Computed values

Q: What does r²SCAN+U+rVV10 give for trigonal RbVSbI6 [P312, #149]?
A: The per-atom electron population of the occupied Rb(4p) states is 6.0, the occupied Rb 4p band centre relative to the VBM is -10.67 eV, the per-atom electron population of the occupied V(3d) states is 3.7, the occupied V 3d band centre relative to the VBM is -0.83 eV, the per-atom electron population of the occupied Sb(5s) states is 2.0 and the occupied Sb 5s band centre relative to the VBM is -8.41 eV.

Task: estimate the r2SCAN result for tetragonal CaHf4Ir5 [P4/mmm, #123].
Answer: DOS(E_F) (with SOC) 0.59 per eV per atom and cohesive energy including spin-orbit coupling 6.71 eV/atom

Task: estimate the r²SCAN+rVV10 result for monoclinic CH4NaO7P2Sm [P21/c, #14].
Answer: average volume of sodium atoms by Bader partitioning 8.5 Å^3, average volume of samarium atoms by Bader partitioning 14.8 Å^3, average volume of hydrogen atoms by Bader partitioning 3.5 Å^3, average volume of carbon atoms by Bader partitioning 12.2 Å^3, average volume of phosphorus atoms by Bader partitioning 3.3 Å^3 and average volume of oxygen atoms by Bader partitioning 15.6 Å^3

Q: What does r2SCAN give for rhombohedral La6HfO12 [R-3, #148]?
A: The V_zz(La) is 8.36 ×10²¹ V/m², the EFG asymmetry parameter η at the La site is 0.52, the La quadrupolar coupling magnitude is 41.6 MHz, the highest NQR transition frequency for La is 8.68 MHz, the V_zz(Hf) is 26.6 ×10²¹ V/m² and the EFG asymmetry parameter η at the Hf site is 0.00.